DFT results

When a sheet of Hg2GeO4 (Fddd) (1 layer) is calculated with HSE06@PBE, the ionization potential (IP) is 8.2 eV.

In experiments on SnO (P4/nmm), the ionisation energy is 4.65 eV (film, p-type, measured in air, photoelectron spectroscopy in air). We ran HSE06 hybrid DFT on an isolated sheet of tin monoxide (Pnma) (2L) and found that its ionization potential (IP) is 5.7 eV.

When the (11-20) surface of InGaNSb (P3m1) (7.7 Å film) is calculated with RPBE+D3, the ionization potential (IP) is 4.3 eV.

We ran r2SCAN meta-GGA on chalcopyrite cadmium tin arsenide(110) (film thickness 8.7 Å) and found that its ionization potential (IP) is 5.2 eV.

When an isolated sheet of hafnium trisulfide (P21/m) (3L) is calculated with DFT-LDA, the ionization potential (IP) is 6.0 eV.

We ran r2SCAN+D3(BJ) on an isolated sheet of cadmium chloride (P-4m2) (2L) and found that its ionization potential (IP) is 8.2 eV.

We ran PBE+D4 on magnesium metasilicate(100) (C2/m) (film thickness 6.3 Å) and found that its ionization potential (IP) is 7.7 eV.

When BaMgGe(100) (P4/nmm) (film thickness 4.6 Å) is calculated with DFT (PBE), the ionization potential (IP) is 2.0 eV.